Computed values

DFT-LDA run on Sn2GeN4 in No. 74 finished: calculated band gap = 0.50 eV
SevenNet-l3i5 (machine-learned potential) run on WMoPtAl9 in No. 149, neutral W-on-Al antisite (site 2 of 4), 36-atom simulation cell, with respect to the elemental phases finished: formation enthalpy = 0.75 eV
r²SCAN run on Rh3NiZn4 in No. 123 finished: DOS near EF (about ±0.4 eV) = 0.585 states/eV per atom
GGA-PBEsol run on Y4Rh3Pd in No. 123 finished: DOS near EF (about ±0.4 eV) = 0.516 states/eV per atom
N12 run on Pd4Ag in No. 71, (001) facet, 6.9 Å thick finished: calculated band gap = 0.00 eV
r²SCAN run on Pd2InPb3 in Fmm2 finished: incompressibility = 75 GPa
SG4 run on ScZr2Zn3 in P4/mmm (remark: doubtful: it includes the strain energy of another functional's geometry) finished: formation energy from the elements = -0.31 eV/atom
WC run on Y3As2Bi in No. 164, (10-10) facet, 10.7 Å thick finished: WF = 3.81 eV